## cubic indium mononitride, (110) facet, 8.9 Å thick film
AM05 results
electron affinity: 4.60 eV
observed: InN (P63mc): electron affinity 5.8 eV (approximate value)